Simulation summary

4-layer stack of H-MoTe2 in AbA BcB AbA BaB stacking, stacking written from the bottom layer up, anion sites capitalized
functional: HSE06 on r2SCAN+rVV10 geometries
remark: not checked against measurements
calculated band gap: 1.3 eV

non-crystalline In–Ga–Zn oxide with [In]:[Ga]:[Zn] = 5:1:6, Ga atom (with a share of the trapped electrons; neighbours O at 1.86, 1.89 and 1.90 Å; nearest metal In at 2.59 Å; 1.49 Å from the defect) at an O vacancy (charge 0; the missing O was bonded to 2 In and 1 Ga; nearest metals Ga at 1.5 Å, In at 1.8 Å, Zn at 3.2 Å, In at 3.3 Å and Zn at 3.4 Å)
functional: r²SCAN
remark: such values missed their lab check; a learned potential made the glass; includes a lasting rearrangement of the glass; the sign means little, as η is near 1
quadrupole coupling C_Q of ⁷¹Ga: 11.6 MHz
field-gradient asymmetry η: 0.85